Calculated properties

Calculations on La7Sn3 (C2/m) with r2SCAN yield a minimum La–Sn interatomic distance of 3.33 Å and a smallest lanthanum–lanthanum separation d_min of 3.36 Å.
With r2SCAN, we obtain for Pu2O3 (P-3m1, #164) a minimum Pu–O interatomic distance of 2.31 Å.
With r2SCAN+rVV10, we obtain for Rb4Cl3F (Cmmm, #65) a minimum Rb–F interatomic distance of 2.94 Å and a minimum Rb–Cl interatomic distance of 3.17 Å.
Calculations on C9H21ClF3N3Si (R3c) with r2SCAN+rVV10 yield a minimum H–C interatomic distance of 1.09 Å, a minimum N–C interatomic distance of 1.49 Å, a minimum Si–F interatomic distance of 1.65 Å and a minimum H–Cl interatomic distance of 2.63 Å.
With r2SCAN, we obtain for Mg4TaPd5 (P4/mmm, #123) a minimum Mg–Pd interatomic distance of 2.73 Å and a minimum Ta–Pd interatomic distance of 2.81 Å.
With r2SCAN, we obtain for TaMnIrGa (F-43m) a minimum Ir–Ga interatomic distance of 2.64 Å and a minimum Ta–Mn interatomic distance of 2.64 Å.
With r2SCAN, we obtain for ScCm2NbO7 (Imma, #74) a minimum Nb–O interatomic distance of 1.98 Å, a minimum Sc–O interatomic distance of 2.10 Å and a shortest Cm–O bond length of 2.25 Å.
Calculations on C18H15IO (P21) with r2SCAN+rVV10 yield a minimum C–H interatomic distance of 1.08 Å, a smallest carbon–carbon separation d_min of 1.21 Å, a minimum C–O interatomic distance of 1.43 Å and a minimum C–I interatomic distance of 2.15 Å.
Calculations on Si (C2/m, #12) with r2SCAN yield a smallest silicon–silicon separation d_min of 2.34 Å.
Calculations on Ca2Bi4Sb (I4/mmm, #139) with r2SCAN+rVV10 yield a smallest bismuth–bismuth separation d_min of 3.38 Å and a minimum Ca–Sb interatomic distance of 3.38 Å.
Calculations on LiAlF4 (P2_1/c, #14) with r2SCAN yield a minimum Al–F interatomic distance of 1.75 Å and a minimum Li–F interatomic distance of 1.98 Å.
With r2SCAN+rVV10, we obtain for C20H12N6O2 (P21/c) a minimum C–H interatomic distance of 1.08 Å, a minimum C–N interatomic distance of 1.30 Å, a minimum C–O interatomic distance of 1.36 Å and a smallest carbon–carbon separation d_min of 1.38 Å.
With r2SCAN, we obtain for AgAu6In (Amm2, #38) a minimum Ag–Au interatomic distance of 2.89 Å and a minimum Au–In interatomic distance of 2.91 Å.
Calculations on SrAu2Te2 (P-3m1, #164) with r2SCAN+rVV10 yield a minimum Au–Te interatomic distance of 2.70 Å and a minimum Sr–Au interatomic distance of 3.36 Å.
Calculations on Ti4CrIn3 (P4/mmm) with r2SCAN yield a minimum Ti–Cr interatomic distance of 2.59 Å and a minimum Ti–In interatomic distance of 2.95 Å.
Calculations on Ti4FeRu3 (Pmmm) with r2SCAN yield a minimum Ti–Fe interatomic distance of 2.59 Å and a minimum Ti–Ru interatomic distance of 2.62 Å.
Calculations on Li4U3NpS8 (R-3m, #166) with r2SCAN yield a minimum Li–S interatomic distance of 2.74 Å, a minimum U–S interatomic distance of 2.79 Å and a minimum Np–S interatomic distance of 2.81 Å.
With r2SCAN, we obtain for Sc6PdZn5 (Cmmm) a minimum Sc–Zn interatomic distance of 2.85 Å and a minimum Sc–Pd interatomic distance of 2.86 Å.
With r2SCAN+U+rVV10, we obtain for C12H24Ba2Cl2N4NiO18 (P-1, #2) a minimum O–H interatomic distance of 0.97 Å, a minimum C–H interatomic distance of 1.08 Å, a minimum C–O interatomic distance of 1.24 Å, a minimum C–N interatomic distance of 1.33 Å, a minimum Ni–N interatomic distance of 2.04 Å and a minimum H–Cl interatomic distance of 2.09 Å.
Calculations on SrCa2MgNi (P4/mmm) with r2SCAN yield a minimum Mg–Ni interatomic distance of 2.65 Å, a minimum Ca–Ni interatomic distance of 2.73 Å and a minimum Sr–Ca interatomic distance of 3.80 Å.
Calculations on SrCa2GaN (P4/mmm, #123) with r2SCAN+rVV10 yield a minimum Ca–N interatomic distance of 2.41 Å, a minimum Sr–N interatomic distance of 2.63 Å and a minimum Sr–Ga interatomic distance of 3.41 Å.
With r2SCAN, we obtain for ScNiIrSi3 (I4/mmm, #139) a minimum Ni–Si interatomic distance of 2.22 Å, a minimum Ir–Si interatomic distance of 2.38 Å and a minimum Sc–Si interatomic distance of 2.97 Å.
Calculations on Hf2Co2In (P4/mbm, #127) with r2SCAN yield a smallest cobalt–cobalt separation d_min of 2.42 Å, a minimum Hf–Co interatomic distance of 2.68 Å and a minimum Co–In interatomic distance of 2.86 Å.
With r2SCAN, we obtain for Ba2Mg3Cu2 (C2/m) a minimum Mg–Cu interatomic distance of 2.79 Å and a minimum Ba–Cu interatomic distance of 3.27 Å.
With r2SCAN, we obtain for Ba3Sr7In4 (C2/m, #12) a minimum Sr–In interatomic distance of 3.43 Å and a minimum Ba–In interatomic distance of 3.73 Å.
With r2SCAN+U, we obtain for MnV2(PO4)3 (C2/c, #15) a minimum P–O interatomic distance of 1.52 Å, a minimum V–O interatomic distance of 1.89 Å and a minimum Mn–O interatomic distance of 2.22 Å.
Calculations on VCr2Si (P4_2/mmc, #131) with r2SCAN yield a smallest chromium–chromium separation d_min of 2.25 Å, a smallest vanadium–vanadium separation d_min of 2.26 Å and a minimum Cr–Si interatomic distance of 2.54 Å.
Calculations on CsKNp2O7 (P4/mmm, #123) with r2SCAN+U yield a minimum Np–O interatomic distance of 1.85 Å, a minimum K–O interatomic distance of 2.91 Å and a minimum Cs–O interatomic distance of 3.32 Å.
Calculations on DyCoSi2 (Cmcm) with r2SCAN yield a minimum Co–Si interatomic distance of 2.20 Å and a minimum Dy–Si interatomic distance of 3.01 Å.
Calculations on Ti2Co2RhIrSi2 (P-4m2, #115) with r2SCAN yield a minimum Co–Si interatomic distance of 2.56 Å, a minimum Ti–Co interatomic distance of 2.56 Å, a minimum Ti–Rh interatomic distance of 2.56 Å and a minimum Ir–Si interatomic distance of 2.57 Å.
With r2SCAN, we obtain for Sc3Mg3Pt2Au (P-62m, #189) a minimum Mg–Au interatomic distance of 2.68 Å, a minimum Mg–Pt interatomic distance of 2.71 Å and a minimum Sc–Pt interatomic distance of 2.91 Å.
Calculations on Th2In (I4/mcm, #140) with r2SCAN yield a smallest indium–indium separation d_min of 3.01 Å and a minimum Th–In interatomic distance of 3.33 Å.